{"formula": "Hf₂CsP₃", "sg": "No. 164", "xc": "r2SCAN+rVV10", "V/N [A^3/atom]": 23.2}